Simulation summary

Q: What does r2SCAN meta-GGA give for Sr2CuZnGa2 in Ibam?
A: The formation enthalpy is -0.35 eV per atom.